Within a learned potential, on slabs that it relaxed and DFT didn't, Ta₄SbSe [Pmma] is found to have a weighted surface energy ⟨γ⟩ from the Wulff construction (slabs optimised with an ML potential, not with DFT) of 0.67 J m-2, a surface area share of the dominant form in the equilibrium morphology (slabs relaxed by ML potential, not DFT) of 72 %, a flatness of the Wulff construction from slabs optimized with a machine-learned interatomic potential and not with DFT of 5.59, an equilibrium crystal shape (ECS) elongation from MLFF-relaxed slabs without DFT relaxation of 1.02 and an equilibrium morphology sphericity (slabs optimised by ML potential, not by DFT) of 0.59. YSF [P63/mmc] was studied in a learned potential, on slabs that it relaxed and DFT didn't, where its weighted surface energy ⟨γ⟩ from the Wulff construction (slabs optimised with an ML potential, not with DFT) equals 0.91 J m-2, its surface area share of the dominant form in the equilibrium morphology (slabs relaxed by ML potential, not DFT) equals 56 %, its flatness of the Wulff construction from slabs optimized with a machine-learned interatomic potential and not with DFT equals 1, its equilibrium crystal shape (ECS) elongation from MLFF-relaxed slabs without DFT relaxation equals 1.29 and its equilibrium morphology sphericity (slabs optimised by ML potential, not by DFT) equals 0.93. Cs₃Na₂Ti₈O₁₈ [C2/m] was studied in a learned potential, on slabs that it relaxed and DFT didn't, where its weighted surface energy ⟨γ⟩ from the Wulff construction (slabs optimised with an ML potential, not with DFT) equals 0.42 J m-2, its surface area share of the dominant form in the equilibrium morphology (slabs relaxed by ML potential, not DFT) equals 64 %, its flatness of the Wulff construction from slabs optimized with a machine-learned interatomic potential and not with DFT equals 3.53, its equilibrium crystal shape (ECS) elongation from MLFF-relaxed slabs without DFT relaxation equals 1.13 and its equilibrium morphology sphericity (slabs optimised by ML potential, not by DFT) equals 0.69. cadmium sulfide (CdS) [P4₂/mnm] was studied in a learned potential, on slabs that it relaxed and DFT didn't, where its weighted surface energy ⟨γ⟩ from the Wulff construction (slabs optimised with an ML potential, not with DFT) equals 0.47 J m-2, its surface area share of the dominant form in the equilibrium morphology (slabs relaxed by ML potential, not DFT) equals 47 %, its flatness of the Wulff construction from slabs optimized with a machine-learned interatomic potential and not with DFT equals 1, its equilibrium crystal shape (ECS) elongation from MLFF-relaxed slabs without DFT relaxation equals 1.34 and its equilibrium morphology sphericity (slabs optimised by ML potential, not by DFT) equals 0.90.